First-principles data

[r²SCAN] hexagonal cobalt monosilicide (P-62m): spin polarisation of the current, negative for the minority spin = 0.0 %